Computed values

HSE06 hybrid DFT gives Li₃SbSe₂Te₂ in Cmm2 a frequency of the lowest Γ-point optical mode (negative values denote imaginary frequencies) of 45.12 1/cm.
r2SCAN meta-GGA gives W₃N in P6₃22 a formation energy from the elements of 0.0 eV/atom.
GGA-PBEsol predicts that ZrSn₂O₆ in P3̄1m has a computed E_g (direct) of 3.139 eV.
GGA-PBEsol gives Co₂Zn₂Ge in P3̄m1 an average DOS within approximately ±0.2 eV of the Fermi level of 0.615 states/eV per atom, a modulus of rigidity (Hill average) of 62.26 GPa, a VRH Young's modulus of 164.2 GPa, an elastic constant C11 of 256.4 GPa, an elastic constant C12 of 131.7 GPa and an elastic constant C13 of 76.58 GPa.
HSE06 hybrid DFT gives TiNbMoPt in F-43m a cell volume per atom of 16 Å^3/atom.
GGA-PBEsol predicts that Mg₂Zn₃CdS₂Se₄ in P1 (-1.5% equibiaxial strain in (100)) (remark: without LO-TO splitting) has a highest phonon wavenumber at q = 0 (without LO–TO splitting) of 358 1/cm.
HSE06 hybrid DFT gives Cs₂KAlCl₆ in Fm3̄m (with the lattice vectors of Cs₂KScCl₆) a computed energy band gap of 5.7 eV.
r2SCAN+D3(BJ) predicts that KSnFI2 in P21/m (-1.5% biaxial strain in the (001) plane) has a strain energy per atom of 1.455 meV per atom and a half-trace of the in-plane stress tensor (compression negative) of -0.502 GPa.
HSE06 hybrid DFT predicts that WAlO₄ in C2/m (-0.5% equibiaxial strain in (010)) has a computed E_g (direct) of 2.394 eV, a strain energy per atom of 0.828 meV per atom and a half-trace of the in-plane stress tensor (compression negative) of -2.664 GPa.
DFT-LDA predicts that CaAl₂S₄ in Cccm (remark: doubtful) has a harmonic mean of the directional hole effective masses of 0.767 m₀.
BEEF-vdW predicts that ordered In₀.₆Ga₀.₄Sb in Cm has a cell volume per atom of 35 Å^3/atom.
r2SCAN meta-GGA predicts that ordered Sr₀.₅Ca₀.₅S in P4/mmm (+3% equibiaxial strain in (001)) has a cell volume per atom of 27 Å^3/atom.
GGA-PBEsol gives Ga₃Al₂P₃Sb₂ in Imm2 (-1% equibiaxial strain in (001)) (remark: without LO-TO splitting) a highest phonon wavenumber at q = 0 (without LO–TO splitting) of 418 1/cm.
r2SCAN meta-GGA gives Zr₂Mo₃Ir in R3̄m a frequency of the lowest Γ-point optical mode (negative values denote imaginary frequencies) of 110.7 1/cm.
r2SCAN meta-GGA gives Sr2AlO3H in I4mm (at 12 GPa) a cell volume per atom of 12 Å^3/atom.
vdW-DF3-opt2 gives TiWCoPt in Pmmm a computed energy band gap of 0.0 eV.